DFT results

Calculations on an undercoordinated Si site (three C neighbors, one dangling bond) to which F has been added near the boundary between SiO₂ and 4H-SiC(11-20) (Δz = 0.8 Å into 4H-SiC from interface 1) with HSE06 (remark: one site in one model; the site was built around H, so may be tight; a lower structure may be missing; not checked against measurements) yield a reaction energy ΔE for passivation with F₂ molecules as the atom reservoir (ΔE < 0 if exothermic, E_F at midgap in 4H-SiC) of -5.49 eV and a passivation reaction energy (negative if exothermic) from HF, releasing 1/2 H2 (Fermi level at mid-gap of 4H-SiC) of -2.59 eV.